First-principles data

When a zero-bias junction of FE Hf$_{0.5}$Zr$_{0.5}$O$_{2}$(001) (Pca2_1) with Ti-terminated TiN(111) on both sides (8 cation planes thick, ordered alloy, rock-salt TiN strained to fit the film, abrupt single-domain model, polarization counted from cubic fluorite, polarized from bottom to top, with one O vacancy between cation planes 7 and 8 from the bottom, on a site that is fourfold in the bulk, one per 79 Å², neutral cell, planes counted from the interface that the polarization points away from) is calculated with r2SCAN+rVV10 (remark: not checked against measurements; the film became distorted at an interface), the defect-induced band shift in cation layer 1 with respect to the Fermi level is 0.00 eV, the defect-induced band shift in cation layer 2 with respect to the Fermi level is 0.01 eV, the defect-induced band shift in cation layer 3 with respect to the Fermi level is 0.03 eV, the defect-induced band shift in cation layer 4 with respect to the Fermi level is 0.06 eV, the defect-induced band shift in cation layer 5 with respect to the Fermi level is 0.08 eV and the defect-induced band shift in cation layer 6 with respect to the Fermi level is 0.11 eV. We ran r2SCAN+rVV10 on a shorted capacitor of wurtzite AlN (0001) between W(110) electrodes (8 cation planes thick, bcc W strained to fit the film, abrupt single-domain model, polarized from bottom to top, with one N moved from the film's outermost layer into the electrode at the top interface, one per 42 Å², neutral cell, planes counted from the interface that the polarization points away from) (remark: not checked against measurements) and found that its defect-induced band shift in cation layer 1 with respect to the Fermi level is -0.05 eV, its defect-induced band shift in cation layer 2 with respect to the Fermi level is -0.19 eV, its defect-induced band shift in cation layer 3 with respect to the Fermi level is -0.33 eV, its defect-induced band shift in cation layer 4 with respect to the Fermi level is -0.48 eV, its defect-induced band shift in cation layer 5 with respect to the Fermi level is -0.63 eV and its defect-induced band shift in cation layer 6 with respect to the Fermi level is -0.77 eV. We ran r2SCAN+rVV10 on a Pca2_1 Hf$_{0.5}$Zr$_{0.5}$O$_{2}$(001) ferroelectric capacitor with Si-terminated MoSi$_{2}$(001) electrodes under short-circuit boundary conditions (8 cation planes thick, ordered alloy, tetragonal MoSi2 strained to fit the film, abrupt single-domain model, polarization counted from cubic fluorite, polarized from bottom to top, with one O vacancy in the outermost layer at the top interface, one per 53 Å², neutral cell, planes counted from the interface that the polarization points away from) (remark: not checked against measurements) and found that its defect-induced band shift in cation layer 1 with respect to the Fermi level is -0.13 eV, its defect-induced band shift in cation layer 2 with respect to the Fermi level is -0.26 eV, its defect-induced band shift in cation layer 3 with respect to the Fermi level is -0.36 eV, its defect-induced band shift in cation layer 4 with respect to the Fermi level is -0.47 eV, its defect-induced band shift in cation layer 5 with respect to the Fermi level is -0.57 eV and its defect-induced band shift in cation layer 6 with respect to the Fermi level is -0.66 eV. We ran r2SCAN+rVV10 on a wurtzite-phase AlN(0001) layer between two molybdenum (110) contacts held at the same potential (8 cation planes thick, bcc Mo strained to fit the film, abrupt single-domain model, polarized from bottom to top, with one N moved from the film's outermost layer into the electrode at the top interface, one per 42 Å², neutral cell, planes counted from the interface that the polarization points away from) (remark: not checked against measurements) and found that its defect-induced band shift in cation layer 1 with respect to the Fermi level is -0.03 eV, its defect-induced band shift in cation layer 2 with respect to the Fermi level is -0.17 eV, its defect-induced band shift in cation layer 3 with respect to the Fermi level is -0.31 eV, its defect-induced band shift in cation layer 4 with respect to the Fermi level is -0.46 eV, its defect-induced band shift in cation layer 5 with respect to the Fermi level is -0.60 eV and its defect-induced band shift in cation layer 6 with respect to the Fermi level is -0.71 eV.